Calculated properties

Calculations on W3MoSe8 in P-6m2 with PBE+D3(BJ) yield a direction-averaged hole mass m_h (harmonic mean) of 0.872 m_0.
With GGA-PBEsol, we obtain for tetragonal Sr₂ZrSnO₆ in I4/m (+1.5% biaxial strain in the (001) plane) (remark: doubtful) a direction-averaged hole mass m_h (harmonic mean) of 2.144 m_0.